| Compound | System | Functional | Remark | Result |
|---|---|---|---|---|
| H loss from adsorbed cyclopentadienyl to give cyclo[CCHCHCHCH]* and H* on Mo(111) | - | optB88-vdW//rev-vdW-DF2 | the same calculation in rev-vdW-DF2 missed its lab check | activation barrier from the adsorbed reactant 1.03 eV |
| non-crystalline HfO2 with 6.7 surface OH groups per square nanometer | reaction O-H* + Hf(MeCp)2Me2 → O-Hf(MeCp)Me2* + MeCpH (Hf(MeCp)2Me2 = dimethylbis(methylcyclopentadienyl)hafnium), surface cell area 1.19 nm² | r2SCAN+rVV10 | not checked against measurements; one patch of a glass that a learned potential made | reaction energy (from the separated reactants to the adsorbed products) -1.14 eV; reaction energy (from the separated reactants to the separated products) -0.40 eV; desorption energy of the gaseous product 0.74 eV |
| the gas-phase dissociative electron attachment e⁻ + SiCl4(PMe3) → SiCl3(PMe3) + Cl⁻ | - | B2GP-PLYP-D3(BJ)//ωB97X-D3(BJ) | not checked against measurements | thermochemical threshold energy at 0 K 0.63 eV |
| indium zinc oxide (amorphous, 2 In per 1 Zn) | O atom (bonded to 2 In and 1 Zn; 2.92 Å from the defect) at interstitial H (charge -1; as a hydroxyl; nearest metals In at 2.5 Å, In at 2.8 Å, In at 2.8 Å, In at 3.1 Å and In at 3.4 Å) | LAK on r2SCAN geometries | such values missed their lab check; a learned potential made the glass; metals trap two of the electrons, and in HSE06 such forms are almost never as stable as charge +1; includes a lasting rearrangement of the glass | quadrupole coupling C_Q of ¹⁷O 4.77 MHz |
| B4 ZnO | substitutional Mo on the Zn site (Mo_Zn), +4 charge state, 1 × 10²⁰ defects per cm³, excluding phonon scattering by free carriers | r2SCAN + T-matrix and Boltzmann transport | this method missed its lab check on dopants that give free carriers; the defect's scattering is probably a little low; the change in the bonds probably reaches beyond the atoms calculated; rough, as a distortion around the defect is nearly unstable | mean phonon-defect scattering rate (1.5 THz) 70 ns⁻¹; mean phonon-defect scattering rate (2 THz) 230 ns⁻¹; mean phonon-defect scattering rate (3 THz) 150 ns⁻¹; mean phonon-defect scattering rate (4 THz) 140 ns⁻¹ |
| amorphous In-Ga-Zn oxide (In:Ga:Zn = 4:2:3) | O atom (bonded to 2 In, 1 Ga and 1 Zn at 1.83 to 2.35 Å), defect-free, quenched sample 3 | HSE06 on r2SCAN geometries | such values missed their lab check; a learned potential made the glass | quadrupole coupling C_Q of ¹⁷O -2.46 MHz |
| a-InGaZnO (In:Ga:Zn = 1:3:2) | Ga atom (bonded to 4 O; 2.63 Å from the defect) at an O vacancy holding one H (charge -1; as H on metal; the missing O was bonded to 1 In and 3 Ga; nearest metals Ga at 1.8 Å, Ga at 2.2 Å, In at 2.2 Å, Ga at 2.4 Å and Ga at 3.0 Å) | r2SCAN | such values missed their lab check; a learned potential made the glass; metals trap two of the electrons, and in HSE06 such forms are almost never as stable as charge +1; includes a lasting rearrangement of the glass | quadrupole coupling C_Q of ⁷¹Ga 14.5 MHz; field-gradient asymmetry η 0.85 |
| pre-reaction adduct in the vapor-phase ligand substitution ZrF4 + SiH3N(CH3)2 → Zr(N(CH3)2)F3 + SiH3F | singlet state | PBE0-D3(BJ)//ωB97X-D3(BJ) | not checked against measurements | enthalpy at 298 K relative to the separated reactants -77.6 kJ/mol |
| lone Ga atom on a substrate-free h-BN monolayer having a single vacancy at an B site | - | HSE06+rVV10 on r2SCAN+rVV10 geometries | not checked against measurements; leaving the opening costs more | barrier to pass through the sheet from where it lands 0.38 eV |
| an extra F atom in amorphous TaN | in one cell, at the most stable site, with nearby atoms Ta 2.16, Ta 2.16, N 2.50 Å away | r2SCAN | a learned potential made the glass | vibrational frequency of F in the fixed host (lowest of three modes) 241 cm⁻¹; vibrational frequency of F in the fixed host (middle of three modes) 290 cm⁻¹; vibrational frequency of F in the fixed host (highest of three modes) 403 cm⁻¹ |
| clean (0001) surface of ruthenium | Cl atom (bonded to Si, and to Ru of the surface; one of 2 alike) of intact adsorbed Si2Cl6, adsorbate coverage of 0.99 per nm² | r2SCAN ΔSCF on r2SCAN+rVV10 geometries | its lab check passed, but had no case like this; at best metastable, as a reacted form is lower | core-level Cl 2p3/2 binding energy (from the Fermi level, calibrated to one measured line) 200.38 eV |
| reaction H2* → 2 H* on Si-terminated tetragonal MoSi2(112) precovered with 16.9 Si per nm² | supercell area of 1.24 nm² | rev-vdW-DF2 | the layer has a lower arrangement that the search missed; the surface itself rearranges; counts from the reactant's rearranged layer | H-H distance in the transition state (breaking bond) 0.98 Å; magnitude of the transition state's imaginary frequency (rigid slab) 812 cm-1; net Bader charge on the adsorbate in the transition state -0.30 e; zero-point correction to the forward barrier -0.05 eV |